Calculated properties

With r²SCAN, we obtain for BiNb2HfH (Ama2) a volume per atom of 16.6 Å3/atom.
With r²SCAN, we obtain for Y2SI (R-3m) a volume per atom of 26.0 Å3/atom.
Calculations on CuLi4Cl5 (P63mc) with r2SCAN+rVV10 yield a volume per atom of 19.8 Å3/atom.
With r²SCAN, we obtain for CrScMnSe4 (P2/m) a volume per atom of 21.4 Å3/atom.